Compound & Symmetry & System & Functional & Remark & Specific surface energy [J/m2] \\
\hline
ScHfN2 & P4/mmm & (110) surface, 4.5 Å film & r2SCAN+D3(BJ)+SOC & doubtful: it includes the strain energy of another functional's geometry & 1.98 \\